Computed values

Formula  Space group  Functional  Cell volume per atom [Å3/atom]
Sc₄MnRh₆Si₆  Im-3m, #229  r2SCAN  15.4